DFT results

TaWN2(11-20) surface (P3m1), 6.1 Å slab by SevenNet-l3i5 (machine-learned potential) → γ_surf 1.00 J/m^2